First-principles data

AgAs<sub>4</sub>Au<sub>3</sub>Ba<sub>2</sub> [P-4m2, no. 115]
functional: r2SCAN
single-crystal elastic constant C11: 99.7 GPa
single-crystal elastic constant C12: 59.6 GPa
single-crystal elastic constant C13: 61.3 GPa
single-crystal elastic constant C33: 103 GPa
single-crystal elastic constant C44: 36.5 GPa
single-crystal elastic constant C66: 21.9 GPa

Co<sub>4</sub>Sc<sub>3</sub>Ta [P4/mmm, no. 123]
functional: r2SCAN
single-crystal elastic constant C11: 231 GPa
single-crystal elastic constant C12: 79.7 GPa
single-crystal elastic constant C13: 68.2 GPa
single-crystal elastic constant C33: 226 GPa
single-crystal elastic constant C44: 71.9 GPa
single-crystal elastic constant C66: 75.6 GPa

As<sub>2</sub>CoCu<sub>2</sub>O<sub>8</sub> [P-1, no. 2]
functional: r2SCAN+U
single-crystal elastic constant C11: 152 GPa
single-crystal elastic constant C12: 58.2 GPa
single-crystal elastic constant C13: 60.5 GPa
single-crystal elastic constant C22: 103 GPa
single-crystal elastic constant C23: 49.4 GPa
single-crystal elastic constant C33: 172 GPa

Mg2FeNb2O8 [C2/c]
functional: r2SCAN+U
single-crystal elastic constant C11: 224 GPa
single-crystal elastic constant C12: 100 GPa
single-crystal elastic constant C13: 98.2 GPa
single-crystal elastic constant C22: 226 GPa
single-crystal elastic constant C23: 103 GPa
single-crystal elastic constant C33: 275 GPa

C<sub>4</sub>H<sub>5</sub>N<sub>3</sub>S [P-1, no. 2]
functional: r2SCAN+rVV10
single-crystal elastic constant C24: 1.2 GPa
single-crystal elastic constant C25: 2.0 GPa
single-crystal elastic constant C26: -3.0 GPa
single-crystal elastic constant C34: 0.8 GPa
single-crystal elastic constant C35: -0.2 GPa
single-crystal elastic constant C36: 1.8 GPa

AgO<sub>4</sub>Se [P-1, no. 2]
functional: r2SCAN
single-crystal elastic constant C24: -12.7 GPa
single-crystal elastic constant C25: -8.1 GPa
single-crystal elastic constant C26: 12.1 GPa
single-crystal elastic constant C34: -22.8 GPa
single-crystal elastic constant C35: -3.6 GPa
single-crystal elastic constant C36: 8.5 GPa

Co<sub>3</sub>Sc<sub>2</sub>Ti [Cmmm, no. 65]
functional: r2SCAN
single-crystal elastic constant C44: 71.5 GPa
single-crystal elastic constant C55: 71.7 GPa
single-crystal elastic constant C66: 79.7 GPa

YFeC2 [Amm2]
functional: r2SCAN
single-crystal elastic constant C11: 217 GPa
single-crystal elastic constant C12: 50.9 GPa
single-crystal elastic constant C13: 77.3 GPa
single-crystal elastic constant C22: 390 GPa
single-crystal elastic constant C23: 132 GPa
single-crystal elastic constant C33: 309 GPa

SrYRh6B4 [Pmmm]
functional: r2SCAN
single-crystal elastic constant C44: 113 GPa
single-crystal elastic constant C55: 101 GPa
single-crystal elastic constant C66: 101 GPa

O<sub>4</sub>SeSiSm<sub>2</sub> [Pbcm, no. 57]
functional: r2SCAN
single-crystal elastic constant C44: 59.5 GPa
single-crystal elastic constant C55: 52.5 GPa
single-crystal elastic constant C66: 61.5 GPa

Sr3WO6 [C2/m]
functional: r2SCAN
single-crystal elastic constant C46: -14.1 GPa

Cl<sub>5</sub>K<sub>2</sub>NOs [Pnma, no. 62]
functional: r2SCAN
single-crystal elastic constant C11: 25.2 GPa
single-crystal elastic constant C12: 11.3 GPa
single-crystal elastic constant C13: 7.7 GPa
single-crystal elastic constant C22: 31.8 GPa
single-crystal elastic constant C23: 12.9 GPa
single-crystal elastic constant C33: 20.7 GPa